Task: estimate the r²SCAN result for an O atom (bonded to 2 Ga and 2 Zn; 3.61 Å from the defect) at an O vacancy (charge 0; the missing O was bonded to 1 In and 2 Zn; nearest metals Zn at 1.7 Å, Zn at 1.7 Å, In at 2.5 Å, Ga at 3.6 Å and Zn at 3.6 Å) in a-InGaZnO4 (cooling rate 270 K/ps) (remark: not checked against measurements; a learned potential made the glass; with the core hole its sign may differ).
Answer: O 1s XPS binding energy shift (initial-state approximation) referenced to the mean of all O sites in the defect-free film -0.07 eV and defect-induced initial-state shift in the O 1s binding energy of the same atom -0.09 eV